Simulation summary

crystal  case  theory  remark  result
(010)-oriented 180° domain boundary in polar orthorhombic HfO2, space group Pca2_1  with the tetragonal pattern kept and the polar layers shifted by half a cell, strained across the polar axis by 0% along a and -3% along b  HSE06 on r²SCAN+rVV10 geometries  not checked against measurements  wall energy 426.2 mJ/m²; barrier for the whole wall to move one step (with oxygen staying in its cation tetrahedron) 51.2 mJ/m²
SiH2I2 adsorbed on dried amorphous SiO2, with strained, exposed Si and 1.4 free OH per nm²  coverage 0.69 per nm², intact  r²SCAN+rVV10  this method missed its lab check; one small patch, and a learned potential made the glass; the surface is metastable, as it has a lower form; at best metastable, as a reacted form is lower in r2SCAN+rVV10  adsorption energy (negative if bound) -0.66 eV